DFT results

Crystal	Space group	Case	Method	Remark	Result
Hf<sub>2</sub>Zr<sub>2</sub>TiSe<sub>10</sub>	P3m1	neutral vacancy on the Zr sublattice (site 1 of 2), 45-atom simulation cell	r2SCAN+rVV10	-	theoretical gap between filled and empty levels 0.000 eV
Mo<sub>5</sub>Ag	C2/m	-	r²SCAN	-	volume 16 Å³/atom
SnGe<sub>4</sub>Si(100) surface	I-4m2	8.2 Å film with H-terminated surfaces	LDA	-	ionization energy 4.5 eV
ordered CdS<sub>0.25</sub>Se<sub>0.25</sub>Te<sub>0.5</sub>	I-42m	-	HSE06	-	theoretical widest gap near the Fermi level 1.356 eV; theoretical gap between filled and empty levels 1.356 eV
YScPt<sub>4</sub>Al<sub>2</sub>	P-6m2	-	r²SCAN	-	lattice constant a 4.274 Å; lattice constant c 9.006 Å
TaW2Sn	Ama2	-	HSE06	doubtful: it includes the strain energy of another functional's geometry	energy of formation 0.1 eV/atom
NaZr<sub>3</sub>O<sub>6</sub>	Cm	-	r²SCAN	-	volume 13 Å³/atom
V<sub>10</sub>Mn	C2/m	-	SevenNet-l3i5 (machine-learned potential)	-	energy of formation -0.1 eV/atom
Sr2Sn	-	(001) film, about 10 Å thick, with Ba for the outermost Sr	PBEsol	-	mean distance to the nearest neighbour 3.316 Å; height between the outermost atoms 8.821 Å; distance from a replaced site to the nearest atom of the rest of the film 3.360 Å
Ta2Si	I4/mcm	-	BEEF-vdW	-	density of states within about 0.4 eV of the Fermi level 0.588 states/eV per atom
TaMn5Al4	P4/mmm	-	PBEsol	-	elastic constant C13 131.8 GPa; elastic constant C33 245.3 GPa; elastic constant C44 99.65 GPa; largest spin moment on one atom 2.055 μB; Poisson's ratio (Hill average) 0.314; longitudinal speed of sound in a polycrystal 6.124 km/s
InGa<sub>2</sub>B<sub>2</sub>Sb<sub>5</sub>	Cm	neutral interstitial Cu, 30-atom simulation cell	N12	-	density of states within about 0.4 eV of the Fermi level 0.208 states/eV per atom
La<sub>8</sub>AuZn<sub>2</sub>(100) surface	C2/m	film thickness 9.0 Å	PBEsol	-	work function 3.0 eV
PdNiSn<sub>4</sub>(010) surface	P2<sub>1</sub>/c	film thickness 10.4 Å	HSE06	doubtful: it includes the strain energy of another functional's geometry	surface energy 0.7 J/m2
Cu5Ge	Cmmm	(100) surface, 3.6 Å film	r²SCAN	-	work function 4.4 eV
Hf<sub>3</sub>Rh<sub>2</sub>PdGaAl<sub>2</sub>(010) surface	Amm2	film thickness 6.2 Å	TASK	-	density of states within about 0.2 eV of the Fermi level 0.897 states/eV per atom